{"formula": "In₂O₃ in the amorphous state", "case": "In atom (neighbours O at 2.04, 2.14, 2.18, 2.21 and 2.45 Å; H at 1.87 Å; nearest metal In at 3.27 Å; 1.87 Å from the defect) at an O vacancy holding one H (charge -1; as H on metal; the missing O was bonded to 3 In; nearest metals In at 1.7 Å, In at 1.9 Å, In at 2.2 Å, In at 3.3 Å and In at 3.7 Å)", "xc": "r²SCAN ΔSCF", "remark": "not checked against measurements; a learned potential made the glass; the structure isn't a minimum in HSE06; it may ionize in a larger cell; metals trap two of the electrons, and in HSE06 such forms are almost never as stable as charge +1; without the cell's charged background, about 0.2 eV higher per unit of positive charge", "core-electron binding energy shift ΔCEBE of In 3d from the In mean in the defect-free film [eV]": -0.42}
{"formula": "a-In-Zn-O (cation ratio In:Zn = 1:3)", "case": "In atom (with a share of the trapped electrons; neighbours O at 2.09, 2.17 and 2.23 Å; nearest metal Zn at 2.62 Å; 2.74 Å from the defect) at interstitial H (charge -1; as a hydroxyl; nearest metals Zn at 2.3 Å, Zn at 2.5 Å, Zn at 2.7 Å, In at 2.7 Å and In at 2.7 Å)", "xc": "LAK ΔSCF on r²SCAN geometries", "remark": "not checked against measurements; a learned potential made the glass; it may ionize in a larger cell; metals trap two of the electrons, and in HSE06 such forms are almost never as stable as charge +1; without the cell's charged background, about 0.2 eV higher per unit of positive charge", "core-electron binding energy shift ΔCEBE of In 3d from the In mean in the defect-free film [eV]": -0.57}
{"formula": "a-In-Ga-O (cation ratio In:Ga = 1:2)", "case": "In atom (neighbours O at 2.02, 2.07, 2.28, 2.28, 2.32 and 2.56 Å; nearest metal In at 3.07 Å; 3.96 Å from the defect) at an O vacancy (charge +2; the missing O was bonded to 1 In and 3 Ga; nearest metals Ga at 1.8 Å, Ga at 2.3 Å, In at 2.8 Å, Ga at 3.2 Å and Ga at 3.5 Å)", "xc": "LAK ΔSCF on r²SCAN geometries", "remark": "not checked against measurements; a learned potential made the glass; without the cell's charged background, about 0.2 eV higher per unit of positive charge", "core-electron binding energy shift ΔCEBE of In 3d from the In mean in the defect-free film [eV]": 0.27}
{"formula": "amorphous In-Ga-Zn oxide (In:Ga:Zn = 5:1:3)", "case": "In atom (neighbours O at 2.07, 2.13, 2.14, 2.16 and 2.26 Å; nearest metal Zn at 3.09 Å; 3.61 Å from the defect) at interstitial H (charge +1; as a hydroxyl; nearest metals In at 2.5 Å, In at 2.6 Å, Zn at 2.6 Å, In at 2.7 Å and Zn at 2.7 Å)", "xc": "HSE06 ΔSCF on r²SCAN geometries", "remark": "not checked against measurements; a learned potential made the glass; without the cell's charged background, about 0.2 eV higher per unit of positive charge", "core-electron binding energy shift ΔCEBE of In 3d from the In mean in the defect-free film [eV]": 0.22}
{"formula": "Al2O3 on As-terminated In0.5Ga0.5As(001)", "case": "In atom (bonded to 1 H at 2.11 Å and 3 As at 2.56 to 2.58 Å; bonded to the added H; 8.0 Å into the In0.5Ga0.5As from the interface) at interstitial H (charge +1; 9.0 Å into the In0.5Ga0.5As from the interface) in a stack", "xc": "HSE06 ΔSCF", "remark": "atoms' shifts narrowly missed their lab check; one small model of the interface; the alloy is an ordered stand-in", "In 3d binding energy shift referenced to the average in the interior of defect-free In₀.₅Ga₀.₅As [eV]": 0.75}
{"formula": "amorphous oxide with a metal composition of In:Ga:Zn = 1:1:4", "case": "In atom (with a share of the trapped electrons; neighbours O at 2.04, 2.10 and 2.16 Å; nearest metal In at 2.77 Å; 2.69 Å from the defect) at interstitial H (charge -1; as a hydroxyl; nearest metals Zn at 2.5 Å, Zn at 2.5 Å, In at 2.7 Å, Zn at 2.7 Å and Zn at 2.8 Å)", "xc": "HSE06 ΔSCF on r²SCAN geometries", "remark": "not checked against measurements; a learned potential made the glass; metals trap two of the electrons, and in HSE06 such forms are almost never as stable as charge +1; includes a lasting rearrangement of the glass; without the cell's charged background, about 0.2 eV higher per unit of positive charge", "core-electron binding energy shift ΔCEBE of In 3d from the In mean in the defect-free film [eV]": -0.23}
{"formula": "amorphous Al2O3 on amorphous InGaZnO4", "case": "In atom (bonded to 5 O at 2.04 to 2.43 Å; 3.5 Å from the defect's centre; 0.5 Å into the amorphous InGaZnO4 from the interface) at an O vacancy with added S (charge +6; 0.9 Å into the amorphous InGaZnO4 from the interface) in a stack", "xc": "PBEsol ΔSCF on HSE06 geometries", "remark": "atoms' shifts narrowly missed their lab check; one small model of the interface; includes a wider rearrangement of the stack; an unsure alignment; atoms move off their sites; a final state kept from drawing electrons into an empty level", "In 3d core-level shift relative to the same atom in the defect-free structure [eV]": 0.55, "contribution of initial-state effects to the indium 3d XPS shift compared with the same atom without the defect [eV]": 0.60, "screening part of the defect-induced In 3d core-level shift (same atom, with vs. without the defect) [eV]": -0.05}
{"formula": "amorphous In-Ga-Zn oxide (In:Ga:Zn = 3:1:1)", "case": "In atom (with a share of the trapped electrons; neighbours O at 2.07, 2.24, 2.25 and 2.36 Å; nearest metal Zn at 2.56 Å; 3.49 Å from the defect) at interstitial H (charge -1; as a hydroxyl; nearest metals Zn at 2.6 Å, In at 2.9 Å, In at 2.9 Å, Ga at 3.0 Å and In at 3.1 Å)", "xc": "HSE06 ΔSCF on r²SCAN geometries", "remark": "not checked against measurements; a learned potential made the glass; it may ionize in a larger cell; metals trap two of the electrons, and in HSE06 such forms are almost never as stable as charge +1; without the cell's charged background, about 0.2 eV higher per unit of positive charge", "core-electron binding energy shift ΔCEBE of In 3d from the In mean in the defect-free film [eV]": -0.71}
{"formula": "a-In-Zn-O (cation ratio In:Zn = 5:1)", "case": "In atom (neighbours O at 2.12, 2.13, 2.14, 2.15, 2.18 and 2.29 Å; nearest metal Zn at 3.09 Å), pristine, quenched model 4", "xc": "HSE06 ΔSCF on r²SCAN geometries", "remark": "not checked against measurements; a learned potential made the glass", "core-electron binding energy shift ΔCEBE of In 3d from the In mean in the defect-free film [eV]": -0.43}
{"formula": "amorphous oxide with a metal composition of In:Ga:Zn = 10:1:1", "case": "nearest metal to an H on metal at an O vacancy holding one H (charge -1; with two electrons trapped on metals)", "xc": "LAK ΔSCF on r²SCAN geometries", "remark": "not checked against measurements; a learned potential made the glass; without the cell's charged background, about 0.2 eV higher per unit of positive charge; most sites may ionize in a larger cell; some sites aren't minima in HSE06; some sites include a lasting rearrangement of the glass; most sites are probably less stable than at charge +1", "mean In 3d core-level binding-energy shift over 17 In sites (relative to the In mean in the defect-free film) [eV]": 0.01, "lowest In 3d binding energy shift among 17 In sites with respect to the In average in the defect-free film [eV]": -0.40, "In 3d BE shift vs. the defect-free film's In mean (highest of 17 sites occupied by In) [eV]": 0.38, "In 3d core-level shift (CLS) from the mean In 3d binding energy of the defect-free film, averaged over the 11 sites with 4 O and 1 H nearest neighbours [eV]": 0.08, "In 3d core-level shift (CLS) from the mean In 3d binding energy of the defect-free film, averaged over the 6 sites with 5 O and 1 H nearest neighbours [eV]": -0.10}
{"formula": "amorphous oxide with a metal composition of In:Ga:Zn = 1:3:6", "case": "In atom (with a share of the trapped electrons; neighbours O at 2.18, 2.18, 2.28 and 2.34 Å; nearest metal In at 3.16 Å; 2.04 Å from the defect) at an O vacancy (charge 0; the missing O was bonded to 3 In and 1 Zn; nearest metals In at 2.0 Å, Zn at 2.4 Å, In at 2.5 Å, In at 2.5 Å and In at 3.0 Å)", "xc": "HSE06 ΔSCF on r²SCAN geometries", "remark": "not checked against measurements; a learned potential made the glass; it may ionize in a larger cell", "core-electron binding energy shift ΔCEBE of In 3d from the In mean in the defect-free film [eV]": -0.68}
{"formula": "a-In-Ga-O (cation ratio In:Ga = 2:1)", "case": "In atom (with a share of the trapped electrons; neighbours O at 2.18, 2.18, 2.18 and 2.21 Å; nearest metal In at 2.82 Å; 1.88 Å from the defect) at an O vacancy with one H 2.6 Å away (charge -1; as H on metal; the missing O was bonded to 2 In and 1 Ga; the metals nearest to the vacant site are In at 1.4 Å, In at 1.9 Å, Ga at 2.2 Å, In at 3.4 Å and In at 3.4 Å)", "xc": "HSE06 ΔSCF on r²SCAN geometries", "remark": "not checked against measurements; a learned potential made the glass; metals trap two of the electrons, and in HSE06 such forms are almost never as stable as charge +1; without the cell's charged background, about 0.2 eV higher per unit of positive charge", "core-electron binding energy shift ΔCEBE of In 3d from the In mean in the defect-free film [eV]": -0.25}
{"formula": "amorphous oxide with a metal composition of In:Ga:Zn = 2:1:1", "case": "metal atom (of those within 4 Å) whose 1s level changes most at interstitial H (charge +1)", "xc": "LAK ΔSCF on r²SCAN geometries", "remark": "not checked against measurements; a learned potential made the glass; without the cell's charged background, about 0.2 eV higher per unit of positive charge; some sites include a lasting rearrangement of the glass", "average In 3d chemical shift for indium bonded to 5 O (11 sites, relative to the mean indium binding energy in the defect-free film) [eV]": 0.22}
{"formula": "amorphous oxide with a metal composition of In:Ga:Zn = 1:4:1", "case": "In atom (neighbours O at 2.12, 2.13, 2.16 and 2.27 Å; H at 1.77 Å; nearest metal Ga at 3.17 Å; 1.77 Å from the defect) at an O vacancy holding two H (charge 0; as two H on metals; the missing O was bonded to 1 In, 1 Ga and 1 Zn; nearest metals Ga at 1.7 Å, Zn at 2.1 Å, In at 2.3 Å, Ga at 3.3 Å and Ga at 3.7 Å)", "xc": "r²SCAN ΔSCF", "remark": "not checked against measurements; a learned potential made the glass", "core-electron binding energy shift ΔCEBE of In 3d from the In mean in the defect-free film [eV]": 0.03}
{"formula": "a-In-Zn-O (cation ratio In:Zn = 2:1)", "case": "In atom (with a share of the trapped electrons; neighbours O at 2.05, 2.08 and 2.14 Å; nearest metal In at 2.78 Å; 5.04 Å from the defect) at interstitial H (charge -1; as a hydroxyl; nearest metals Zn at 2.4 Å, In at 2.5 Å, Zn at 2.8 Å, Zn at 2.8 Å and Zn at 2.9 Å)", "xc": "r²SCAN ΔSCF", "remark": "not checked against measurements; a learned potential made the glass; it may ionize in a larger cell; metals trap two of the electrons, and in HSE06 such forms are almost never as stable as charge +1; includes a lasting rearrangement of the glass; without the cell's charged background, about 0.2 eV higher per unit of positive charge", "core-electron binding energy shift ΔCEBE of In 3d from the In mean in the defect-free film [eV]": -0.04}
{"formula": "CuAu-type In₀.₅Ga₀.₅As", "case": "substitutional Ta on the Ga site, In and Ga in alternate (001) planes (the real alloy is mostly random), charge +2, atom: In with 4 As at 2.61 to 2.70 Å, 4.2 Å from the defect", "xc": "r²SCAN ΔSCF", "remark": "such values missed their lab check, which had only other elements; one k-point can split like atoms by about 0.3 eV", "binding-energy shift of the In 3d photoemission peak from its position in the defect-free material [eV]": 0.47, "initial-state In 3d binding-energy shift with respect to the pristine crystal [eV]": 0.50, "core-hole screening component of the indium 3d XPS chemical shift vs. the defect-free crystal [eV]": -0.03}